DFT results

crystal & symmetry & system & functional & theoretical band gap [eV] & expt. \\
\hline
CdIn$_{4}$P$_{4}$Se & R3m, No. 160 & - & hybrid DFT (HSE06) & 1.23 & - \\
Ca$_{6}$ZrSe$_{8}$ & Fm$\bar{3}$m, No. 225 & (111) biaxial strain, ε = -2.4% & HISS & 2.77 & - \\
ZnS & P3m1, No. 156 & +1.8% [0001]/[1$\bar{1}$00] shear strain & LC-ωPBE & 8.37 & unstrained ZnS (phase not stated): band gap 3.6 eV (300 K) \\
SiO$_{2}$ & Cc, No. 9 & - & hybrid DFT (HSE06) & 7.52 & SiO2 (amorphous, fused silica): band gap 9.0 eV (298 K) \\